{"compound": "Cs2Cd3Nb2S9", "space_group": "P1", "method": "r2SCAN", "E_f [eV/atom]": -1.03}
{"compound": "ZnIn₂SnN₄", "space_group": "#6", "method": "HSE06", "calculated electronic band gap [eV]": 0.23}
{"compound": "Pt₁₃Ga₅", "space_group": "#12", "method": "PBE", "E_f [eV/atom]": -0.45}
{"compound": "SnIrS", "space_group": "#14", "method": "r2SCAN+rVV10", "D_calc [g/cm^3]": 10.16, "energy relative to the most stable decomposition products [meV/atom]": -29, "cohesive energy of the solid [eV/atom]": 5.25}